Within DFT (r2SCAN), Ti₂S (space group P6₃/mmc) (in the unit cell of Ti₂Se) is found to have a N(E) within ~0.2 eV of E_F of 0.808 states/eV per atom, a polycrystalline shear modulus in the Voigt-Reuss-Hill approximation of 62.95 GPa, a Hill-averaged Young's modulus of 153.4 GPa, an elastic constant C11 of 152.2 GPa, an elastic constant C12 of 56.15 GPa and an elastic constant C13 of 46.20 GPa.
Measurements on Ni2MnGa (Fm-3m) find an ordered moment of 3.05 μB (for Mn, 220 K, powder neutron diffraction). Within WC, Ni₂MnGa (space group Fm-3m) is found to have a N(E) within ~0.2 eV of E_F of 0.684 states/eV per atom, an average band velocity magnitude at E_F of 4.122 10⁵ m/s, a DOS spin polarization near E_F of -30.77 % and a maximum site-projected spin moment of 3.190 μB.